Relaxed structures from a DFT study of a free-standing 1.13 nm thick (11-20) film of MoP (P-6m2); 7 atomic layers, with 5.6 O atoms/nm² adsorbed in an ordered layer on the top face

They can include metastable forms, forms that only their symmetry keeps from distorting, and reference structures, such as a clean host or a free molecule. Many lattices were held, and may come from another functional.

A film (7 Mo, 1 O and 7 P atoms), relaxed in PBEsol:
15
Lattice="3.1801 0 0 0 5.6048 0 0 0 24.7" pbc="T T F"
P 1.587 1.974 7.425
Mo 3.177 0.176 7.779
P 1.587 4.622 9.087
Mo 3.177 2.761 9.181
Mo 3.177 5.581 10.695
P 1.587 1.833 10.761
P 1.587 4.627 12.264
Mo 3.177 2.761 12.379
Mo 3.177 5.602 13.844
P 1.587 1.85 14.038
P 1.587 4.544 15.303
Mo 3.177 2.686 15.703
Mo 3.177 5.335 16.87
P 1.586 1.531 17.298
O 3.178 3.705 17.69

A film (7 Mo, 1 O and 7 P atoms), relaxed in PBEsol:
15
Lattice="3.1801 0 0 0 5.6048 0 0 0 24.7" pbc="T T F"
P 1.518 1.923 7.428
Mo 3.108 0.131 7.799
P 1.518 4.598 9.124
Mo 3.107 2.738 9.16
P 1.517 1.812 10.736
Mo 3.107 5.562 10.729
Mo 3.107 2.753 12.335
P 1.517 4.632 12.342
P 1.517 1.804 13.925
Mo 3.107 5.567 13.956
Mo 3.106 2.733 15.474
P 1.516 4.601 15.554
Mo 3.106 0.127 16.932
P 1.516 1.941 17.279
O 1.511 3.063 18.314

A film (7 Mo, 1 O and 7 P atoms), relaxed in PBEsol:
15
Lattice="3.1801 0 0 0 5.6048 0 0 0 24.7" pbc="T T F"
P 1.657 1.914 7.394
Mo 0.067 0.119 7.77
Mo 0.067 2.723 9.126
P 1.657 4.586 9.094
P 1.657 1.803 10.708
Mo 0.067 5.552 10.696
Mo 0.067 2.739 12.31
P 1.657 4.605 12.296
P 1.657 1.804 13.921
Mo 0.067 5.565 13.884
Mo 0.067 2.774 15.472
P 1.657 4.634 15.504
Mo 0.067 0.074 17.068
P 1.657 1.996 17.229
O 0.067 4.966 18.588

A film (7 Mo, 1 O and 7 P atoms), relaxed in r2SCAN:
15
Lattice="3.1801 0 0 0 5.6048 0 0 0 24.7" pbc="T T F"
P 1.657 1.909 7.337
Mo 0.067 0.099 7.688
P 1.657 4.597 9.04
Mo 0.067 2.722 9.083
P 1.657 1.81 10.684
Mo 0.067 5.552 10.663
Mo 0.067 2.743 12.307
P 1.657 4.617 12.29
P 1.657 1.814 13.936
Mo 0.067 5.566 13.904
Mo 0.067 2.772 15.512
P 1.657 4.638 15.543
Mo 0.067 0.067 17.134
P 1.657 1.997 17.294
O 0.067 4.949 18.646

A film (7 Mo, 1 O and 7 P atoms, net moment 1.6 μB), relaxed in r2SCAN:
15
Lattice="3.1801 0 0 0 5.6048 0 0 0 24.7" pbc="T T F"
P 1.657 1.92 7.315
Mo 0.067 0.115 7.678
Mo 0.067 2.737 9.071
P 1.657 4.581 9.059
P 1.657 1.806 10.684
Mo 0.067 5.54 10.668
Mo 0.067 2.745 12.308
P 1.657 4.615 12.294
P 1.657 1.813 13.936
Mo 0.067 5.563 13.907
Mo 0.067 2.77 15.514
P 1.657 4.636 15.546
Mo 0.067 0.066 17.137
P 1.657 1.995 17.293
O 0.067 4.952 18.651
